Computed values

formula	space group	functional	net magnetic moment μ [Bohr magnetons per atom]
SiP2O7	P63/m	r2SCAN+rVV10	0.00